Simulation summary

| compound | symmetry | case | theory | remark | result |
|---|---|---|---|---|---|
| Ni atom dissolved interstitially in amorphous HfAl2O5 | - | charge +2, mean over cells | DFT (r2SCAN) | a learned potential made the glass | Bader charge of Ni in the initial state of the migration 1.24 e; net magnetic moment (spin) before the hop 2 μ_B; Ni nearest-neighbor distance before migration 1.92 angstrom; host strain energy at the start of the migration path 1.76 eV |
| clean NiSi(010) (Pnma setting, b the shortest axis) | - | surface Ni atom (bonded to H and 4 Si, and to C and B of the adsorbate; 0.2 Å above the adsorbate-free surface's top heavy atom) beside intact adsorbed BMe3, coverage 0.89 per nm² | r2SCAN on r2SCAN+rVV10 geometries | the thin slab distorts; the surface is metastable, as it has a lower form | ground-state QTAIM charge of Ni -0.29 e; Bader charge of Ni with the core hole (hole charge included) 0.07 e |
| isolated Ni atom dissolved in compacted a-SiO2 | - | charge +1, mean over cells | DFT (r2SCAN) | the glass is a bond-switching model | Bader charge of Ni at the highest-energy point of the migration path 0.77 e; M_tot at the migration TS 1 μ_B; first-neighbor distance of Ni at the saddle point for migration 2.01 angstrom; E_strain of the glass (transition state of migration) 0.66 eV |
| RhSi | Pnma | Ni migration by the vacancy mechanism, on Si's site, paired with a vacancy of Si, axes b < a < c | DFT (r2SCAN) | - | q_Bader(Ni) at the transition state 0.01 e; local magnetic moment on Ni in the transition state 0.8 μ_B; saddle-point relaxation volume -2.1 Å³; minimum Ni-Si distance at the transition state 2.20 angstrom; minimum Ni-Rh distance at the transition state 2.47 angstrom |